Calculated properties

BaP2 (P21/c), (001) surface, ending in P over Ba and P by r2SCAN+rVV10 → shift of the outer P atoms toward the vacuum, relative to the slab midplane 0.02 Å
CsSbH2Cl8 (P-1), interstitial H, in equilibrium with the phases into which the crystal would decompose by r2SCAN+rVV10 with HSE06 band edges → formation energy E_f of the defect with charge +1 for a Fermi level at the top of the valence band -1.39 eV, formation energy E_f of the defect with charge 0 for a Fermi level at the top of the valence band 0.76 eV, formation energy E_f of the defect with charge -1 for a Fermi level at the top of the valence band 3.46 eV
MoTe2 (P-6m2), Mo vacancy, Wyckoff position 2g (0, 0, 0.25) by r2SCAN+rVV10 with HSE06 band edges (remark: further charges may be stable) → photoluminescence linewidth at 300 K for recombination of a valence-band hole with the defect in charge state -1 0.17 eV
ZnInPS (R3m), O atom occupying a P lattice site by r2SCAN with HSE06 band edges (remark: further charges may be stable) → E(1+/1−) - E_VBM 1.41 eV, E_CBM - E(1+/1−) 0.28 eV
LiB13C2 (Imma), (110) surface, ending in B over C and, on the other side, ending in B over B by DFT-r2SCAN → average surface energy of the two slab faces 2.92 J/m², E − E_VBM of occupied surface states 0.39 eV, unoccupied surface-state depth (Ec − Ess) 1.46 eV, mean direction-averaged surface stress (tensile positive) 1.0 N/m
tellurite (TeO2), (106)-oriented surface, outermost layer 0.5 O (out of TeO), subsurface Te0.5O0.5 (out of TeO2), half a layer of O, 0.5 O (out of TeO2), 0.5 Te (out of TeO), half a layer of TeO, half a layer of TeO2, half a layer of O, half a layer of O, half a layer of TeO2, half a layer of TeO, Te0.5O (out of TeO), TeO1.5 (out of TeO2), O, half a layer of O, Te0.5O1.5 (out of TeO2), TeO0.5 (out of TeO) and TeO by r2SCAN+rVV10 → surface energy σ 0.34 J/m²
dehydroxylated pyrophyllite (Al2Si4O11) (P-1), Ti atom occupying an Al lattice site by r2SCAN+rVV10 with HSE06 band edges → E(1+/0) - E_VBM 3.22 eV, E_CBM - E(1+/0) 2.90 eV
LuBiO3 (Pnma), small electron polaron by DFT-r2SCAN → trapping energy 0.79 eV, energy level below the conduction band minimum 2.40 eV, lattice distortion energy 1.61 eV, hopping activation energy Ea 0.57 eV
Zn2Fe3RhO8(01-12) (R-3m), outermost layer half a layer of Zn, subsurface Fe2O4, from the bulk band edges by r2SCAN+U → ionisation energy 5.31 eV
TbMn6Sn6(0001) (P6/mmm), outermost layer half a layer of Sn, subsurface Sn by DFT-r2SCAN → shift of the outer Sn atoms toward the vacuum, relative to the slab midplane 0.07 Å
Ba3(AsO4)2 (R-3m), As vacancy, in the growth that favours it most by r2SCAN with HSE06 band edges → formation energy E_f of the defect with charge -3 for a Fermi level at the top of the valence band 14.54 eV, formation energy E_f of the defect with charge -4 for a Fermi level at the top of the valence band 19.19 eV, formation energy E_f of the defect with charge -5 for a Fermi level at the top of the valence band 23.43 eV
Fe0.5Pd1.5MnAl (I4/mmm), random alloy by DFT-r2SCAN → average palladium–aluminum nearest-neighbour (NN) separation 2.65 Å
SrCaZnSb2(100) (Cmc21), outermost layer SrCaZnSb2, subsurface SrCaZnSb2 by r2SCAN+rVV10 → surface energy σ 0.94 J/m²
ZrO2 (P42/nmc), F_i migration, tetragonal, 1- charge state by DFT-HSE06 (remark: With this defect the whole of the smaller supercell can distort from the tetragonal structure, and fall in r2SCAN by 0.4 eV) → migration barrier for 3D percolation 1.18 eV
xenotime TbPO4, Tb vacancy by r2SCAN with HSE06 band edges → ZPL of the conduction-band-to-defect transition (initial charge state -2) 5.31 eV, lattice relaxation energy for electron capture by the -2 charge state 1.34 eV, ⟨ħω⟩ (e⁻ capture, initial q = -2) 79 meV, S (Huang–Rhys, lower bound) for e⁻ capture at q = -2 17.0, classical barrier for nonradiative electron capture in the -2 charge state 2.93 eV, photoluminescence peak energy for radiative recombination of a conduction-band electron with the defect in charge state -2 3.97 eV
Cd3BeS4 (P-43m), Al atom occupying a Be lattice site, in the growth regime where the defect forms most readily by r2SCAN with HSE06 band edges → formation energy E_f of the defect with charge +1 for a Fermi level at the top of the valence band -2.30 eV, formation energy E_f of the defect with charge 0 for a Fermi level at the top of the valence band 0.42 eV, formation energy E_f of the defect with charge -1 for a Fermi level at the top of the valence band 3.97 eV